r2SCAN gives K2InGaS4 in C2/c a shear modulus of 15 GPa and a Young's modulus of 37 GPa.
r2SCAN predicts that Fe4NiRh in P3m1 has a shear modulus of 80 GPa and a Young's modulus of 209 GPa.
r2SCAN predicts that Mg2Ti5N7 in C2/m has a shear modulus of 199 GPa and a Young's modulus of 473 GPa.
r2SCAN gives barium metatantalate in Fm-3m a shear modulus of 127 GPa and a Young's modulus of 319 GPa.
r2SCAN predicts that johachidolite (CaAlB3O7) has a shear modulus of 130 GPa and a Young's modulus of 319 GPa.
PBEsol gives LuNi2Cu2Be in Cmmm a shear modulus of 63 GPa and a Young's modulus of 165 GPa.
r2SCAN predicts that NiCuSi in P63/mmc has a shear modulus of 60 GPa and a Young's modulus of 163 GPa.
r2SCAN predicts that Ba3Be4Si4B4O21 in Pmn21 has a shear modulus of 85 GPa and a Young's modulus of 206 GPa.
r2SCAN+rVV10 gives As2O2S in P1 a shear modulus of 8 GPa and a Young's modulus of 21 GPa.
r2SCAN+rVV10 predicts that thallium metaphosphate in Pnma has a shear modulus of 14 GPa and a Young's modulus of 37 GPa.
r2SCAN+rVV10 predicts that ordered Rb0.75Li0.25Cl in R-3c has a shear modulus of 10 GPa and a Young's modulus of 25 GPa.
r2SCAN predicts that ScSe2 in C2/m has a shear modulus of 30 GPa and a Young's modulus of 79 GPa.